First-principles data

At the hybrid DFT (HSE06) level, a V_Si defect near SiO2-covered Si(001) (model 3) (2.1 Å into the Si from interface 1, at a site bonded to 4 Si) (remark: one site in one model; the defect moves or rebonds away from this site; includes a wider rearrangement of the stack; its rebonding leaves an atom further out short of a bond; this method missed its lab check) shows a thermodynamic transition level ε(0/-1) relative to the valence band maximum of amorphous SiO2 of 4.16 eV and an E_CBM(a-SiO2) − ε(0/-1) of 3.32 eV.
According to DFT-PBEsol, the band of the bend of OH bonded to Hf and Si (one mode per cell) at the reacting site before the step O-Hf(OMe)3* + H2O → O-Hf(OH)(OMe)2* + MeOH (earlier: Hf(OMe)4 monomer binds at O-H and loses OMe as MeOH) on α-cristobalite SiO2(101) with 4.9 single silanols per nm² (1.6 nm² cell) (remark: not checked against measurements; rough, from few k-points) has an infrared intensity per cell, sum of the two in-plane polarizations of 260 km/mol.
According to r2SCAN+rVV10, antipolar o-ZrO2 (Pbca) with 6.25% Ga cation substitution compensated by 1.56% vacancies on the O sublattice (clamped to the polar phase's (001) plane at +1% biaxial strain, in its own lowest orientation, one quasi-random Zr30Ga2O63 cell) (remark: not checked against measurements) has a shortest pseudocubic lattice parameter of 4.984 angstrom, an intermediate pseudocubic lattice constant of 5.101 angstrom and a largest of the three pseudocubic cell lengths of 5.314 angstrom.
At the ωB97M-V//r2SCAN+rVV10 level, the reaction In(SCH3)* + F* + CH3SH(g) → In(SCH3)2* + HF(g) at a top In atom (originally bonded to 6 F) on (01-12) facet of InF3 (1.17 nm² cell) (remark: not checked against measurements) shows a reaction energy of the ligand uptake step of 0.07 eV.
At the rev-vdW-DF2 level, the reaction of surface-bound Si3H8 with one iodine adatom to yield SiH3SiH2SiH2 and HI, both adsorbed, on the Si-terminated (210) face of HfSi (b axis shortest, a axis longest) (remark: this method missed its lab check; an adsorbate has partly split) shows an Ea relative to separately adsorbed reactants of 1.17 eV.
At the HSE06 ΔSCF on r2SCAN geometries level, Si-site Pt in zincblende SiGe (an ordered alloy, charge +2, atom: Si with 4 Ge at 2.39 to 2.42 Å, 4.0 Å from the defect) (remark: such values missed their lab check; one k-point can split like atoms by about 0.3 eV; the frozen core may make Si's shifts 10 to 20% too large) shows a Si 2p core-level binding energy shift from the defect-free crystal of 0.44 eV.
At the DFT (r2SCAN) level, a metal with a share of the trapped electrons at an O vacancy holding one H (charge -1; with two electrons trapped on metals) in non-crystalline In–Ga–Zn oxide with [In]:[Ga]:[Zn] = 1:2:1 (remark: such values missed their lab check, which had only other elements; a learned potential made the glass; some sites may ionize in a larger cell; some sites aren't minima in HSE06; some sites include a lasting rearrangement of the glass; most sites are probably less stable than at charge +1) shows a mean magnitude of the ¹¹⁵In quadrupolar coupling constant C_Q over the 3 sites coordinated by 5 O of 153 MHz.
According to HSE06 (partly with r2SCAN force constants) + T-matrix and Boltzmann transport, O-site P in monoclinic HfO2 (threefold O site, charge +1, P relaxed off the site, like an interstitial beside a vacancy, no free-carrier scattering, 1e20 defects/cm³, axes a < b < c) (remark: the same calculation in r2SCAN missed its lab check on dopants that give free carriers; the defect's scattering is probably a little low; the host's anharmonic force constants fit less well than usual) has a lattice thermal conductivity along the a axis at 300 K of 10.5 W m-1 K-1, a κL along b at 300 K of 10.9 W m-1 K-1 and a κph (⊥ ab, T = 300 K) of 9.06 W m-1 K-1.
According to DFT (r2SCAN), Ge1 Te1 (R3m) (polar rhombohedral structure, in compression along [10-10], other stresses relaxed) (remark: past the first instability in r2SCAN) has a relative volume change at 10% compressive strain of 1.7 %, a relative volume change at 12% compressive strain of 4.1 %, a relative volume change at 14% compressive strain of 5.1 %, a relative volume change at 16% compressive strain of 5.3 %, a relative volume change at 18% compressive strain of 4.9 % and a relative volume change at 19% compressive strain of 4.1 %.
At the ωB97M-V//ωB97X-D3(BJ) level, the homogeneous gas-phase protolytic reaction between BBr3 and CH3SH producing BBr2SCH3 and HBr (remark: this method missed its lab check on activation energies) shows an enthalpic barrier at 298 K from infinitely separated reactants along the singlet reaction path of 47.2 kJ/mol.
At the optB86b-vdW level, antiparallel bilayer CaBr2 (CdI2 structure) in AbC AcB stacking (sites lettered from the bottom, anions in capitals) (remark: not checked against measurements) shows an electrostatic potential jump from the vacuum below to the vacuum above of -34.2 mV, an ω_shear (rigid layers) of 15.3 cm-1, an interlayer breathing mode of rigid layers of 29.5 cm-1 and a site-averaged interlayer electrostatic potential difference φ_upper − φ_lower of -32.9 mV.
According to LAK on r2SCAN geometries, an In atom (bonded to 5 O; 3.82 Å from the defect) at interstitial H (charge +1; as a hydroxyl; nearest metals In at 2.6 Å, In at 2.7 Å, In at 2.8 Å, In at 2.9 Å and In at 3.1 Å) in amorphous In-Zn mixed oxide with a molar In-to-Zn ratio of 5:1 (remark: such values missed their lab check, which had only other elements; a learned potential made the glass) has a ¹¹⁵In C_Q of -180 MHz.
According to DFT (r2SCAN), vacancy-mediated W diffusion in Al3 Nb1 (I4/mmm) (starting from W on Al's site and a vacancy of Al, whose lowest pair has W moved to Nb's site) (remark: not checked against measurements; an upper bound; activation energies built on it missed their lab check) has an Em in the (001) plane of 1.47 eV, an Em (3D), upper bound of 1.99 eV and an E_saddle,max (solute hops) − E_min (solute–vacancy pair) of 1.37 eV.
At the rev-vdW-DF2 level, the band of the Si-N stretch of NH2 bonded to Hf and Si (4 modes per cell) at the reacting site after the step N-HfCl3* + NH3 → N-HfCl2(NH2)* + HCl (earlier: HfCl4 binds at N-H and loses Cl as HCl) on β-Si3N4(0001) with 6.0 NH2/nm² and 6.0 NH/nm² (1.5 nm² cell) (remark: such values missed their lab check in r2SCAN+rVV10; the product may have lower forms; less sure, as it couples to atoms that were held) shows an intensity-weighted band centre (harmonic) of 776 cm-1.
According to binary-encounter-Bethe (BEB) theory on G0W0 levels//ωB97X-D3(BJ), gaseous AlMeCl2 (name: dichloro(methyl)aluminium) (remark: not checked against measurements) has an ionization rate constant Kiz for Maxwellian electrons at Te = 2 eV of 2e-16 m³/s, an ionization rate constant Kiz for Maxwellian electrons at Te = 3 eV of 2.1e-15 m³/s, an ionization rate constant Kiz for Maxwellian electrons at Te = 5 eV of 1.6e-14 m³/s and an ionization rate constant Kiz for Maxwellian electrons at Te = 10 eV of 8.9e-14 m³/s.
According to optB88-vdW on rev-vdW-DF2 geometries, an ordered monolayer of the phosphonic acid C18H39O3P (R-PO(OH)2 → RPO3H* + ½ H2, R = octadecyl) on pristine Ni(111) (4.81 molecules per nm², 1 per cell) (remark: not checked against measurements) has a per-molecule reaction energy ΔEr (from the uncoated surface and gaseous reactant, ΔEr < 0 favorable) of -3.61 eV.
At the CCSD(T)//ωB97X-D3(BJ) level, the gas-phase ion-pair formation e⁻ + AlF3(PMe3) → AlF3⁻ + PMe3⁺ + e⁻ (remark: not checked against measurements) shows a 0 K thermochemical limit for the reaction of 8.40 eV.
According to LAK on r2SCAN geometries, a Zn atom (bonded to 4 O; 3.90 Å from the defect) at an O vacancy holding two H (charge 0; as two H on metals; the missing O was bonded to 4 Zn; nearest metals Zn at 1.7 Å, Zn at 2.0 Å, Zn at 2.5 Å, Zn at 3.1 Å and Zn at 3.4 Å) in amorphous In-Zn mixed oxide with a molar In-to-Zn ratio of 1:3 (remark: such values missed their lab check; a learned potential made the glass; includes a lasting rearrangement of the glass) has a nuclear quadrupole coupling constant C_Q of ⁶⁷Zn of -24.0 MHz.
At the hybrid DFT (HSE06) level, C-site Se in 4H-SiC (4H polytype, charge +1, spin 1/2, on the hexagonal site of C, about Cs symmetry, nucleus: C with 4 Si at 1.85 to 1.89 Å, 4.4 Å from the atom with the most spin, mean of 3 alike) shows a principal ¹³C hyperfine coupling constant of smallest magnitude of 20.4 MHz, a principal ¹³C hyperfine coupling constant of intermediate magnitude of 20.4 MHz, a largest-magnitude principal component of the carbon-13 HFC tensor of 23.3 MHz and a core-polarization contribution to the ¹³C isotropic hyperfine coupling constant of -0.43 MHz.
At the DFT (LDA) level, B1-phase GaN with Zn occupying 25% and W occupying 8.33% of cation sites (stress-free, one quasi-random Ga32Zn12W4N48 cell) (remark: not checked against measurements) shows an a-axis lattice parameter of 4.232 angstrom.
At the DFT (r2SCAN) level, Mg at the Σ3 (110) twist grain boundary in bcc Mo (substituting on the most open Mo site, one solute atom per 0.84 nm²) (remark: this method missed its lab check) shows an impurity segregation energy with respect to the substitutional position in bulk Mo (negative = attractive) of 0.13 eV.
At the ωB97M-V/SMD//B3LYP-D4 level, the cleavage of the Si–Cl bond in Si(SiH3)3–Cl (a cluster model of halogen-etched silicon) by HF in aqueous solution (6 further explicit waters, etchant at 1 mol/L, associative path) (remark: this method missed its lab check) shows a ΔEel(separated reactants → reactant complex) of -33.4 kJ/mol, an electronic energy of INT (adduct) relative to infinitely separated reactants of -65.0 kJ/mol and a product complex (PC) electronic energy relative to infinitely separated reactants of -81.7 kJ/mol.
According to PBE0-D3(BJ)/SMD//B3LYP-D4, the aqueous cleavage of the Si-Si bond of SiH(OSiH3)(SiH3)-SiH3 (a cluster model of silicon's native oxide) by OH⁻ with N(CH3)4⁺ (3 further explicit waters, etchant at 1 mol/L, its parts already together, associative path) (remark: this method missed its lab check; the change with temperature is unreliable; rough, as its top isn't a saddle) has a log10(k_Eyring/s⁻¹) per bond at 80 °C with 1 mol/L pre-associated etchant of 7.3.
According to HISS, Ga-site Os in Ga1 P1 (net spin 1 μB at charge 0 and 2 μB at charge -1) (remark: the spin is unsure; such values missed their lab check) has a relaxation energy in charge state 0, from the equilibrium geometry of charge state -1 of 0.20 eV, a Huang–Rhys factor in charge state 0, starting from the geometry of charge state -1 of 10, a ħΩ (charge 0, 0/-1 configuration coordinate) of 18 meV, a relaxation energy in charge state -1, from the equilibrium geometry of charge state 0 of 0.19 eV, a Huang–Rhys factor in charge state -1, starting from the geometry of charge state 0 of 9.9 and a ħΩ (charge -1, 0/-1 configuration coordinate) of 18 meV.
At the DFT-PBEsol level, orthorhombic Pca2_1 ZrO2 with La and Sc on 6.25% and 6.25% of the cation sites and compensating V_O on 3.12% of the O sites (stress-free, one quasi-random Zr28La2Sc2O62 cell, single domain, axis 1 the long one and 3 along the polarization as counted from fluorite) (remark: not checked against measurements; a more distorted form of the stress-free polar phase is lower) shows an e33 of -1.28 C m⁻², an e31 of -0.86 C m⁻², an e32 of -1.50 C m⁻², an e15 of -0.08 C m⁻² and an e24 of 0.68 C m⁻².
According to DFT (r2SCAN), Mg-site Sb in Mg1 Se4 Zn3 (P-43m) (an ordered alloy) has a shortest Sb–Se separation, defect charge +3 of 2.54 angstrom, an off-center distance of the Sb dopant, charge state +3 of 0.01 angstrom, a shortest Sb–Se separation, defect charge +2 of 2.67 angstrom, an off-center distance of the Sb dopant, charge state +2 of 0.00 angstrom, a shortest Sb–Se separation, defect charge +1 of 2.76 angstrom and an off-center distance of the Sb dopant, charge state +1 of 0.00 angstrom.
At the hybrid DFT (HSE06) level, O interstitial near the amorphous Al2O3/amorphous InGaZn4O7 interface (5.7 Å into the amorphous InGaZn4O7 from interface 1, bonded to 1 Ga + 2 Zn at charge +1, bonded to 3 Ga at charge -2) (remark: one site in one model; the defect moves or rebonds away from this site; this method missed its lab check) shows a Fermi contact coupling of 17O at the atom carrying the most spin, charge state +1 of -48.4 MHz.
At the RPBE//r2SCAN+rVV10 level, the etch step (*Ge)3GeBr + Br(g) → (*Ge)2GeBr2 + *Ge• (Br• breaking the Ge-Ge back bond) on Ge(111) with one H on each top Ge atom (1.25 nm² cell) (remark: r2SCAN+rVV10 missed its lab check on barriers; a barrierless path may exist; its electronic state is in doubt; semilocal DFT tends to lower or remove radicals' barriers; the products lie above the transition state; the saddle covers only part of the step; the saddle may be that of another motion; without the halogen atom's spin-orbit coupling) shows a ΔETS (relative to the separated reactants) of -0.50 eV.
At the HSE06 ΔSCF on r2SCAN+rVV10 geometries level, a surface N atom (bonded to 3 Ga, and to Al of the adsorbate; 0.1 Å above the adsorbate-free surface's top heavy atom) beside reacted AlMe2(OiPr) (split into C4H10AlO (on Ga and N) and CH3 (on Ga)) on clean GaN(10-10) (coverage 1.01 per nm²) (remark: its lab check passed, but had no case like this; other products may be lower) shows a N 1s binding energy (referenced to the vacuum level of the adsorbate-free surface, calibrated to one measured line) of 402.00 eV and a ΔBE(N 1s) vs. the substrate peak of 0.21 eV.
According to r2SCAN+rVV10, the reaction Si-Si + CH3OH → Si-OCH3 + H-Si of one molecule with one Si-Si bond in amorphous Si40C44H60 (SiC:H, [H] = 42 at.%) (at one 2.47 Å bond picked as typical, with the attacked Si bonded to 3 C and 1 Si, and the leaving Si to 3 C and 1 Si at angles of 94°, 119° and 126° to the bond) (remark: this method missed its lab check on reaction energies; the glass is a bond-switching model) has an energy of the product minus that of the free molecule plus the empty glass of 0.70 eV.
At the HSE06 on r2SCAN geometries level, an O atom (bonded to 1 In, 1 Ga and 1 Zn; 2.99 Å from the defect) at an O vacancy holding two H (charge +2; as one H on metal and a hydroxyl; the missing O was bonded to 1 In, 1 Ga and 2 Zn; nearest metals Zn at 2.0 Å, Zn at 2.0 Å, In at 2.2 Å, Ga at 2.4 Å and Zn at 3.4 Å) in amorphous In-Ga-Zn oxide (In:Ga:Zn = 1:1:2) (remark: such values missed their lab check; a learned potential made the glass) shows a C_Q(¹⁷O) of 6.11 MHz.
At the RPBE ΔSCF on r2SCAN+rVV10 geometries level, a C atom (bonded to 2 H, C and Ga, and to W of the surface; one of 3 alike) of intact adsorbed GaEt3 on pristine W(110) (coverage 0.88 per nm²) (remark: not checked against measurements; at best metastable, as a reacted form is lower) shows a core-level C 1s binding-energy shift (relative to C bonded to 2 H, C and Ga in gaseous GaEt3, after adding the adsorbate-free surface's work function) of -1.06 eV.